Calculated properties

Formula  Space group  System  measured  Theory  Remark  Result
ScAl₅N₆  P3m1  neutral vacant nitrogen site (site 2 of 6), supercell of 48 atoms  -  DD-r²SCANH  doubtful  calculated widest band gap in the vicinity of the Fermi level 1.518 eV
orthorhombic CaGe₂O₅  -  -  -  r²SCAN+rVV10  -  calculated widest band gap in the vicinity of the Fermi level 3.760 eV; calculated HOMO-LUMO gap 3.760 eV
sodalite-type C4A3  -  -  -  r2SCAN meta-GGA  -  calculated widest band gap in the vicinity of the Fermi level 4.487 eV; calculated HOMO-LUMO gap 4.487 eV
Cd₂Zn₂SSe₃  Amm2  gallium on the cadmium site, 1 of 8 replaced  -  DFT (PBEsol)  -  calculated widest band gap in the vicinity of the Fermi level 0.663 eV; calculated HOMO-LUMO gap 0.000 eV
BaTiO3  C2221  Pt substituting for Ti (site 1 of 2), 1 in 6  undoped BaTiO3 (perovskite, P4mm): band gap = 3.3 eV (approximate)  HSE06 hybrid DFT  -  calculated widest band gap in the vicinity of the Fermi level 3.319 eV; calculated HOMO-LUMO gap 3.319 eV
Cs₂TlTiCl₆  Fm3̄m  ruthenium on the titanium site, 1 of 4 replaced  -  CAM-B3LYP  doubtful  calculated widest band gap in the vicinity of the Fermi level 2.893 eV; calculated HOMO-LUMO gap 2.893 eV; M_tot per cell 2 μ_B
Ga3AlSiO8  Cm  P substituting for O (site 6 of 8), 1 in 16  -  DD-RSH-CAM  -  calculated widest band gap in the vicinity of the Fermi level 3.221 eV; calculated HOMO-LUMO gap 3.221 eV; M_tot per cell 1 μ_B; maximum atom-resolved spin moment 0.448 μ_B
BiSbTe  Pnma  -  -  HSE06 hybrid DFT  -  calculated widest band gap in the vicinity of the Fermi level 0.374 eV; calculated HOMO-LUMO gap 0.374 eV
Zn₆S₅Te  R3  chlorine on the sulfur site (site 3 of 3), 1 of 20 replaced  -  AK13  -  calculated widest band gap in the vicinity of the Fermi level 3.011 eV; calculated HOMO-LUMO gap 0.000 eV
Ga5Al2P7  Cm  neutral Ga-on-P antisite (site 4 of 7), 42-atom cell  -  DFT-LDA  doubtful: the moment doesn't fit the electron count, so bands are partly filled on this k-mesh  calculated widest band gap in the vicinity of the Fermi level 0.829 eV; calculated HOMO-LUMO gap 0.000 eV
BaTa2O6  P4/mmm  -  BaTa2O6 (orthorhombic): band gap = 4.1 eV  TASK  -  calculated widest band gap in the vicinity of the Fermi level 3.247 eV; calculated HOMO-LUMO gap 3.247 eV
In₅AlAs₆  Pm  neutral vacant indium site (site 4 of 5), supercell of 24 atoms  -  HSE06 hybrid DFT  -  calculated widest band gap in the vicinity of the Fermi level 0.629 eV; calculated HOMO-LUMO gap 0.000 eV